Computed values

At the DD-PBE0 on HSE06 geometries level, the F_O–V_Ge center in rutile germania (charge -2, spin 1/2, about Cs symmetry, nucleus: Ge with 6 O at 1.77 to 1.95 Å, 3.36 Å from the atom with the most spin, mean of 2 alike) (remark: the isotropic part lacks core polarization) shows a ⁷³Ge isotropic HF parameter a of 0.95 MHz and a ⁷³Ge axial hyperfine parameter b (defined by A∥ = a + 2b) of -0.08 MHz.
At the r2SCAN on HSE06 geometries level, the point defect Siᵢ in zinc-blende Si₀.₅Ge₀.₅ (an ordered alloy, charge +1, spin 1/2, about C1 symmetry, nucleus: Ge with 3 Si at 2.37 to 2.44 Å and 1 Ge at 2.49 Å, 3.5 Å from the atom with the most spin) (remark: this charge is never the stable one; sensitive to the k-mesh; the isotropic part lacks core polarization) shows a ⁷³Ge isotropic HF parameter a of -21.6 MHz and a ⁷³Ge axial hyperfine parameter b (defined by A∥ = a + 2b) of -6.21 MHz.